DD-PBE0 on HSE06 geometries predicts that the F interstitial complexed with Cd replacing Ga in GaN (charge -1, spin 1/2, about C1 symmetry, nucleus: N with 4 Ga at 1.94 to 1.96 Å, 2.78 Å from the atom with the most spin) has a ¹⁴N Fermi contact hyperfine constant of 10.6 MHz, a ¹⁴N anisotropic hyperfine constant b (A∥ = a + 2b) of 4.83 MHz, a CQ(¹⁴N) of 0.21 MHz and a net spin within the atom's Voronoi cell of 0.089 electrons.
r²SCAN on HSE06 geometries gives Ti on Al's site next to Zn on Al's site in wurtzite AlN [P63mc] (charge +1, spin 1/2, about Cs symmetry, nucleus: N with 4 Al at 1.89 to 1.90 Å, 2.93 Å from the atom with the most spin, mean of 2 alike) (remark: in a test radical the isotropic part was over 25% off the all-electron value) a ¹⁴N Fermi contact hyperfine constant of 3.33 MHz and a ¹⁴N anisotropic hyperfine constant b (A∥ = a + 2b) of 2.64 MHz.
DD-PBE0 on HSE06 geometries predicts that the H interstitial complexed with Si replacing B in zinc-blende BN (charge +1, spin 1/2, about C3v symmetry, nucleus: N with 3 B at 1.57 Å and 1 Si at 1.70 Å, 3.32 Å from the atom with the most spin) (remark: this charge is never the stable one) has a ¹⁴N Fermi contact hyperfine constant of 4.93 MHz, a ¹⁴N anisotropic hyperfine constant b (A∥ = a + 2b) of 0.40 MHz, a CQ(¹⁴N) of -0.65 MHz and a net spin within the atom's Voronoi cell of 0.005 electrons.
DD-PBE0 on HSE06 geometries predicts that Bi replacing Si in β-Si₃N₄ (charge 0, spin 1/2, about Cs symmetry, nucleus: N with 2 Si at 1.67 to 1.69 Å and 1 Bi at 2.11 Å, with the most spin, mean of 2 alike) (remark: this charge is never the stable one) has a ¹⁴N Fermi contact hyperfine constant of 57.8 MHz, a ¹⁴N anisotropic hyperfine constant b (A∥ = a + 2b) of 12.2 MHz, a CQ(¹⁴N) of -2.36 MHz and a net spin within the atom's Voronoi cell of 0.223 electrons.
r²SCAN on HSE06 geometries predicts that Co replacing Si in Si₂N₂O [Cmc2₁, orthorhombic] (charge +1, spin 3, about C1 symmetry, nucleus: N with 2 Si at 1.75 to 1.76 Å and 1 Co at 1.91 Å, 1.91 Å from the atom with the most spin) (remark: in a test radical the isotropic part was over 25% off the all-electron value) has a ¹⁴N Fermi contact hyperfine constant of 13.1 MHz and a ¹⁴N anisotropic hyperfine constant b (A∥ = a + 2b) of 3.45 MHz.
PBEsol on HSE06 geometries predicts that Y replacing Hf complexed with N replacing O in monoclinic HfO₂ [P2₁/c, monoclinic] (charge -1, spin 1/2, on the O site with 4 Hf at a mean 2.20 Å, about C1 symmetry, nucleus: N with 3 Hf at 2.15 to 2.22 Å and 1 Y at 2.45 Å, part of the defect and with the most spin) (remark: this charge is never the stable one) has a ¹⁴N Fermi contact hyperfine constant of 14.5 MHz, a ¹⁴N anisotropic hyperfine constant b (A∥ = a + 2b) of 31.5 MHz, a CQ(¹⁴N) of 5.37 MHz and a net spin within the atom's Voronoi cell of 0.712 electrons.